First-principles data

oxygen on +4%-strained Ir_ML/Pt/Pd(111) by the mean of r2SCAN and BEEF-vdW -> O adsorption energy at 1/4 ML -2.56 eV, O adsorption energy from 1/4 to 1/2 ML -1.73 eV, O adsorption energy from 1/2 to 1 ML -1.30 eV, change in work function at 1/4 ML -0.05 eV, upright O vibration at 1/4 ML 379 cm⁻¹, energy of swapping the top two layers under oxygen 0.21 eV/atom
O-covered Ag(111) under a strain of +0.5% by HSE06 (VASP) -> O adsorption energy at 1/4 ML 0.20 eV, change in work function at 1/4 ML 1.41 eV
oxygen on a monolayer of Rh on Os(0001) at -1.3% strain by BEEF-vdW (VASP, free layers: 2, k points: 12, layers: 6, spin orbit: False) -> O adsorption energy at 1/4 ML -1.78 eV, upright O vibration at 1/4 ML 449 cm⁻¹
O-covered Tc(0001) under a strain of -2% by RPA (VASP, free layers: 2, layers: 4) -> O adsorption energy at 1/4 ML -3.57 eV, O adsorption energy from 1/4 to 1/2 ML -3.31 eV
O* on the Ni(111)-supported Fe monolayer by the mean of r2SCAN and BEEF-vdW -> O adsorption energy at 1/4 ML -3.15 eV, O adsorption energy from 1/4 to 1/2 ML -2.03 eV, O adsorption energy from 1/2 to 1 ML -1.20 eV, change in work function at 1/4 ML 0.54 eV, upright O vibration at 1/4 ML 532 cm⁻¹, energy of swapping the top two layers under oxygen 0.25 eV/atom
oxygen on a monolayer of Ru on Tc on Ru(0001) at +3% strain by the mean of r2SCAN and BEEF-vdW -> O adsorption energy at 1/4 ML -3.06 eV, energy of swapping the top two layers under oxygen -0.22 eV/atom
O* on the Ru(0001)-supported Co monolayer by the mean of r2SCAN and BEEF-vdW -> O adsorption energy at 1/4 ML -2.98 eV, O adsorption energy from 1/4 to 1/2 ML -1.26 eV, O adsorption energy from 1/2 to 1 ML -2.11 eV, change in work function at 1/4 ML 0.58 eV, upright O vibration at 1/4 ML 432 cm⁻¹, energy of swapping the top two layers under oxygen 0.27 eV/atom
O* on the Pt(111)-supported Rh monolayer by BEEF-vdW (VASP, free layers: 2, k points: 12, layers: 4) -> O adsorption energy at 1/4 ML -2.32 eV, change in work function at 1/4 ML 0.41 eV
O* on the Ir(111)-supported Pd monolayer by r2SCAN (our DFT code, four layers) -> O adsorption energy at 1/4 ML -1.18 eV, O adsorption energy from 1/4 to 1/2 ML -0.49 eV
atomic oxygen on the Ir–Ir–Ru(0001) surface strained by -4.2% by r2SCAN (VASP, free layers: 2, layers: 4, spin orbit: False) -> O adsorption energy at 1/4 ML -1.70 eV, upright O vibration at 1/4 ML 597 cm⁻¹
oxygen adsorbed on +2%-strained Al(111) with a subsurface Ir layer by the mean of r2SCAN and BEEF-vdW -> O adsorption energy at 1/4 ML -4.62 eV, change in work function at 1/4 ML 0.20 eV, energy of swapping the top two layers under oxygen 2.4 eV/atom
oxygen on a monolayer of Cu on Ru(0001) by the mean of r2SCAN and BEEF-vdW -> O adsorption energy at 1/4 ML -1.93 eV, O adsorption energy from 1/4 to 1/2 ML -0.78 eV, O adsorption energy from 1/2 to 1 ML 0.74 eV, change in work function at 1/4 ML 0.88 eV, upright O vibration at 1/4 ML 407 cm⁻¹, energy of swapping the top two layers under oxygen 0.17 eV/atom
O_ads on Ni(111) covered with one monolayer of Co (strain = +1%) by BEEF-vdW (VASP, free layers: 2, k points: 12, layers: 4) -> O adsorption energy at 1/4 ML -2.48 eV
O-covered Pt(111) under a strain of +4% by the mean of r2SCAN and BEEF-vdW -> O adsorption energy at 1/4 ML -1.42 eV, change in work function at 1/4 ML 0.16 eV, energy of swapping the top two layers under oxygen 0.00 eV/atom
O* on the Au(111)-supported Ag monolayer by r2SCAN (VASP, free layers: 2, k points: 12, layers: 4) -> O adsorption energy at 1/4 ML -0.57 eV, change in work function at 1/4 ML 1.07 eV
oxygen on +4%-strained Ru_ML/Os/Pd(111) by r2SCAN (VASP, free layers: 3, k points: 12, layers: 6) -> O adsorption energy at 1/4 ML -3.44 eV, O adsorption energy from 1/4 to 1/2 ML -2.55 eV, O adsorption energy from 1/2 to 1 ML -2.12 eV
oxygen on a monolayer of Ti on Zr on Ti(0001) at +2% strain by the mean of r2SCAN and BEEF-vdW (remark: a layer is far from its own lattice) -> O adsorption energy at 1/4 ML -6.33 eV, O adsorption energy from 1/4 to 1/2 ML -5.92 eV, energy of swapping the top two layers under oxygen 0.16 eV/atom
O-covered Zr(0001) under a strain of +1% by the mean of r2SCAN and BEEF-vdW -> O adsorption energy at 1/4 ML -6.08 eV, change in work function at 1/4 ML -0.18 eV, energy of swapping the top two layers under oxygen 0.00 eV/atom
O* on the Ag(111)-supported Ru monolayer by the mean of r2SCAN and BEEF-vdW -> O adsorption energy at 1/4 ML -4.06 eV, O adsorption energy from 1/4 to 1/2 ML -3.46 eV, energy of swapping the top two layers under oxygen 1.2 eV/atom
O-covered Ir(111) under a strain of +6.5% by HSE06 (VASP, free layers: 2, layers: 4) -> O adsorption energy at 1/4 ML -2.48 eV, change in work function at 1/4 ML 0.32 eV
O_ads on Ru(0001) covered with one monolayer of Rh (strain = +4%) by HSE06 (our DFT code, free layers: 2, k points: 12, layers: 4) -> O adsorption energy at 1/4 ML -1.87 eV, change in work function at 1/4 ML 0.56 eV
O-covered Cu(111) under a strain of +5% by RPA (VASP, free layers: 2, k points: 12, layers: 4) -> O adsorption energy at 1/4 ML -1.82 eV
atomic oxygen on the Ir–Ir–Rh(111) surface strained by -3.7% by HSE06 (VASP, free layers: 2, layers: 4) -> O adsorption energy at 1/4 ML -1.71 eV, change in work function at 1/4 ML 0.61 eV
oxygen on Pd(111) at +1% strain by r2SCAN (VASP, k points: 12) -> O adsorption energy at 1/4 ML -1.57 eV, upright O vibration at 1/4 ML 435 cm⁻¹
atomic oxygen on the Re–Re–Ag(111) surface strained by -2% by r2SCAN (our DFT code, four layers) -> O adsorption energy at 1/4 ML -3.93 eV
O_ads on Pt(111) covered with one monolayer of Ir (strain = -3%) by the mean of r2SCAN and BEEF-vdW -> O adsorption energy at 1/4 ML -2.00 eV, O adsorption energy from 1/4 to 1/2 ML -1.46 eV, energy of swapping the top two layers under oxygen 0.26 eV/atom
O-covered Ru(0001) under a strain of -3.5% by the mean of r2SCAN and BEEF-vdW -> O adsorption energy at 1/4 ML -2.63 eV, upright O vibration at 1/4 ML 515 cm⁻¹, energy of swapping the top two layers under oxygen 0.00 eV/atom
O* on the Ru(0001)-supported Zn monolayer by BEEF-vdW (VASP, free layers: 2, k points: 12, layers: 4) -> O adsorption energy at 1/4 ML -1.70 eV, upright O vibration at 1/4 ML 410 cm⁻¹